DFT results

With r²SCAN+rVV10, we obtain for VKRb2S4 [Pmmn, No. 59] an avg. Bader charge (Rb) of 0.82 e, an avg. Bader charge (K) of 0.86 e, an avg. Bader charge (V) of 1.62 e and an avg. Bader charge (S) of -1.03 e.
Calculations on Mn2As3 [R-3c, No. 167] with r2SCAN yield an avg. Bader charge (Mn) of 0.76 e and an avg. Bader charge (As) of -0.51 e.
Calculations on C4H4N6O5 [P2_1/c, No. 14] with r²SCAN+rVV10 yield an avg. Bader charge (C) of 1.08 e, an avg. Bader charge (H) of 0.52 e, an avg. Bader charge (O) of -0.53 e and an avg. Bader charge (N) of -0.63 e.
With r²SCAN+rVV10, we obtain for CuBiS2 [R-3m, No. 166] an avg. Bader charge (Bi) of 1.41 e, an avg. Bader charge (Cu) of 0.44 e and an avg. Bader charge (S) of -0.93 e.
With r²SCAN+rVV10, we obtain for Rb6HgSe4 [P63mc] an avg. Bader charge (Rb) of 0.77 e, an avg. Bader charge (Hg) of 0.29 e and an avg. Bader charge (Se) of -1.23 e.
Calculations on Au9Mg3Ca2 [C222, No. 21] with r2SCAN yield an avg. Bader charge (Ca) of 1.48 e, an avg. Bader charge (Mg) of 1.60 e and an avg. Bader charge (Au) of -0.86 e.
Calculations on ZnGe14Si17 [Pm, No. 6] with r2SCAN yield an avg. Bader charge (Zn) of 0.15 e, an avg. Bader charge (Ge) of -0.20 e and an avg. Bader charge (Si) of 0.16 e.
With r2SCAN, we obtain for Ga4Fe2Zr3 [C2/m, No. 12] an avg. Bader charge (Zr) of 1.39 e, an avg. Bader charge (Fe) of -0.39 e and an avg. Bader charge (Ga) of -0.85 e.
With r2SCAN, we obtain for Zn2Cu4VSc [P4/mmm, No. 123] an avg. Bader charge (Sc) of 1.54 e, an avg. Bader charge (V) of 1.03 e, an avg. Bader charge (Cu) of -0.59 e and an avg. Bader charge (Zn) of -0.10 e.
With r²SCAN+rVV10, we obtain for MgCaK2Br6 [P2_1/c, No. 14] an avg. Bader charge (K) of 0.85 e, an avg. Bader charge (Ca) of 1.56 e, an avg. Bader charge (Mg) of 1.72 e and an avg. Bader charge (Br) of -0.83 e.
Calculations on Cu6SnGe [P-6m2] with r2SCAN yield an avg. Bader charge (Cu) of -0.02 e, an avg. Bader charge (Sn) of 0.22 e and an avg. Bader charge (Ge) of -0.13 e.
With r²SCAN+rVV10, we obtain for Yb2RbCsP2 [P4mm, No. 99] an avg. Bader charge (Cs) of 0.63 e, an avg. Bader charge (Rb) of 0.71 e, an avg. Bader charge (Yb) of 1.32 e and an avg. Bader charge (P) of -1.99 e.
With r²SCAN+rVV10, we obtain for InCuSrTe3 [P2_1/m, No. 11] an avg. Bader charge (Sr) of 1.47 e, an avg. Bader charge (Cu) of 0.14 e, an avg. Bader charge (In) of 0.97 e and an avg. Bader charge (Te) of -0.86 e.
With r2SCAN, we obtain for Zn4CsP3 [P4/mmm, No. 123] an avg. Bader charge (Cs) of 0.78 e, an avg. Bader charge (Zn) of 0.65 e and an avg. Bader charge (P) of -1.13 e.
Calculations on Ba2Au3Ga4Bi [P-4m2] with r2SCAN yield an avg. Bader charge (Ba) of 1.29 e, an avg. Bader charge (Au) of -1.07 e, an avg. Bader charge (Ga) of 0.21 e and an avg. Bader charge (Bi) of -0.23 e.
With r2SCAN, we obtain for GaPt2Mg8 [C2/m, No. 12] an avg. Bader charge (Mg) of 1.47 e, an avg. Bader charge (Pt) of -4.29 e and an avg. Bader charge (Ga) of -3.18 e.
With r²SCAN+rVV10, we obtain for VLiCs2S4 [Fddd, No. 70] an avg. Bader charge (Cs) of 0.83 e, an avg. Bader charge (Li) of 0.87 e, an avg. Bader charge (V) of 1.61 e and an avg. Bader charge (S) of -1.03 e.
With r²SCAN+rVV10, we obtain for K7O2ICl2 [I4/mmm, No. 139] an avg. Bader charge (K) of 0.80 e, an avg. Bader charge (O) of -1.52 e, an avg. Bader charge (I) of -0.81 e and an avg. Bader charge (Cl) of -0.88 e.
Calculations on Mg3SrSiN4 [I4_1/a, No. 88] with r2SCAN yield an avg. Bader charge (Sr) of 1.48 e, an avg. Bader charge (Mg) of 1.68 e, an avg. Bader charge (Si) of 3.11 e and an avg. Bader charge (N) of -2.41 e.
With r2SCAN, we obtain for W2NbSi6 [C222, No. 21] an avg. Bader charge (Nb) of 0.84 e, an avg. Bader charge (W) of 0.19 e and an avg. Bader charge (Si) of -0.20 e.
Calculations on Au4CuMg2Y [R-3m, No. 166] with r2SCAN yield an avg. Bader charge (Y) of 1.84 e, an avg. Bader charge (Mg) of 1.60 e, an avg. Bader charge (Cu) of 0.23 e and an avg. Bader charge (Au) of -1.32 e.
With r2SCAN, we obtain for RuTlCsF6 [Imm2, No. 44] an avg. Bader charge (Cs) of 0.95 e, an avg. Bader charge (Tl) of 0.88 e, an avg. Bader charge (Ru) of 2.19 e and an avg. Bader charge (F) of -0.67 e.
Calculations on NbCs2Br4F2 [C2/m, No. 12] with r²SCAN+rVV10 yield an avg. Bader charge (Cs) of 0.87 e, an avg. Bader charge (Nb) of 2.27 e, an avg. Bader charge (Br) of -0.65 e and an avg. Bader charge (F) of -0.71 e.
Calculations on AgPtSr5 [P2_1/m, No. 11] with r2SCAN yield an avg. Bader charge (Sr) of 0.93 e, an avg. Bader charge (Pt) of -2.52 e and an avg. Bader charge (Ag) of -2.12 e.